Computed values

| Formula | Symmetry | Functional | ΔHf [eV atom⁻¹] |
|---|---|---|---|
| Ca4Ag3Si | R-3m | r2SCAN | -0.35 |